compound; space group; case; theory; remark; result
LaPtPdIn; P-6m2; Au substituting for Pt, 1 in 8; MS1; doubtful: it includes the strain energy of another functional's geometry; energy of substitution 0.3 eV
ScZr5Rh6; Cmmm; (010) surface, 20.7 Å film; HSE; doubtful: it includes the strain energy of another functional's geometry; surface energy 1.5 J/m²
TlHfS2Cl; P21/m; (100) surface, 16.0 Å film; r²SCAN; -; surface energy 0.2 J/m²
cubic IrV6Ge; Pm-3, No. 200; neutral Ir monovacancy (v_Ir), 32-atom simulation cell, with respect to the elemental phases; PET-OMAD-S (machine-learned potential); -; formation energy E_f 4.9 eV
B2 RuV; Pm-3m, No. 221; Zn substitutional on vanadium (Zn_V), substitution level 1/16; r²SCAN; -; density of states within about 0.4 eV of the Fermi energy 1.273 states/eV per atom
tetragonal TiZrSi2Te2; P4mm, No. 99; -; r²SCAN; doubtful: it relaxed to a cell whose proportions differ from the given one's by over 8%; atomic volume 22 Å^3/atom
tetragonal InTe (101) surface; I4/mcm, No. 140; film thickness 5.4 Å; WC; -; ionisation energy 4.7 eV
tetragonal Ti4N3; I4/mmm, No. 139; neutral Ti monovacancy (VTi) (5-fold site), 35 atoms per supercell; GGA-PBEsol; -; density of states within about 0.4 eV of the Fermi energy 0.565 states/eV per atom